crystal & space group & theory & Ni-3d N(EF) per eV per Ni atom & P-3p N(EF) per eV per P atom \\
\hline
MgNi3P2 & C2/m, monoclinic & r2SCAN & 0.54 & 0.34 \\